Within HSE06, an O vacancy near the interface of SiO2 on relaxed Si0.25Ge0.75(001) (0.4 Å into the Si0.25Ge0.75 from interface 2, at a site bonded to 2 Si) (remark: one site in one model; shallow levels aren't counted) is found to have a stable charge across the gap of Si0.25Ge0.75 of 0.00 e.